Simulation summary

compound, symmetry, functional, result
rhombohedral CuInAlGa3O8, "R3m, #160", MACE-MPA-0 (machine-learned potential), Voigt–Reuss–Hill shear modulus 60.16 GPa; Young's modulus E in the Hill approximation 159.9 GPa; maximum zone-centre phonon frequency ω_max of the modelled cell 671.0 cm-1; excess enthalpy over a mechanical mixture of F-43m CuInAl4O8 and F-43m CuInGa4O8 3.907 meV atom⁻¹; Poisson's ratio νH in the Hill approximation 0.329; polycrystalline longitudinal sound velocity 6.362 km s⁻¹
monoclinic BaN2, "C2/c, #15", DFT-HSE06, DOS within ~0.2 eV of EF 0.366 states/eV per atom